First-principles data

compound  system  functional  remark  Al 2p core-level shift relative to the same atom in the defect-free structure [eV]  initial-state part of the defect-induced Al 2p BE shift (same atom, with vs. without the defect) [eV]  Al 2p chemical shift due to final-state effects, relative to the same atom in the defect-free system [eV]
Al2O3 on GaN(0001)  Al atom (bonded to 5 O at 1.81 to 1.92 Å; 2.3 Å from the defect's centre; 4.4 Å into the amorphous Al2O3 from the interface at the Ga face (0001) of GaN) at interstitial H (charge +1; 5.3 Å into the amorphous Al2O3 from the interface at the N face (000-1) of GaN) in a stack  PBEsol ΔSCF on HSE06 geometries  atoms' shifts narrowly missed their lab check; one small model of the interface; the glass has partly ordered; includes a wider rearrangement of the stack; the frozen core made Al's shifts 12% off in test molecules  0.13  0.11  0.02